- gaseous AsH(iPr), name: hydrido(isopropyl)arsenic: ωB97M-V//ωB97X-D3(BJ) As 4p share of the extra electron's orbital in the relaxed anion 94 %, root-mean-square radius of the extra electron's orbital in the relaxed anion 1.9 Å
- gaseous AsF2Cl, name: chlorodifluoroarsine: ωB97M-V//ωB97X-D3(BJ) As 4p share of the extra electron's orbital in the relaxed anion 76 %, F 2p share of the extra electron's orbital in the relaxed anion 12 %, Cl 3p share of the extra electron's orbital in the relaxed anion 9 %, root-mean-square radius of the extra electron's orbital in the relaxed anion 1.7 Å
- gaseous AsBr3, name: arsenic tribromide: ωB97M-V//ωB97X-D3(BJ) As 4p share of the extra electron's orbital in the relaxed anion 68 %, Br 4p share of the extra electron's orbital in the relaxed anion 30 %, root-mean-square radius of the extra electron's orbital in the relaxed anion 2.0 Å
- gaseous AsCl2(NHMe), name: dichloro(methylamino)arsine: ωB97M-V//ωB97X-D3(BJ) As 4p share of the extra electron's orbital in the relaxed anion 71 %, N 2p share of the extra electron's orbital in the relaxed anion 14 %, Cl 3p share of the extra electron's orbital in the relaxed anion 11 %, root-mean-square radius of the extra electron's orbital in the relaxed anion 1.8 Å
- gaseous AsOI, name: iodooxoarsenic: ωB97M-V//ωB97X-D3(BJ) As 4p share of the extra electron's orbital in the relaxed anion 68 %, O 2p share of the extra electron's orbital in the relaxed anion 24 %, I 5p share of the extra electron's orbital in the relaxed anion 5 %, root-mean-square radius of the extra electron's orbital in the relaxed anion 1.8 Å
- gaseous AsS, name: arsenic monosulfide: ωB97M-V//ωB97X-D3(BJ) As 4p share of the extra electron's orbital in the relaxed anion 64 %, S 3p share of the extra electron's orbital in the relaxed anion 35 %, root-mean-square radius of the extra electron's orbital in the relaxed anion 1.9 Å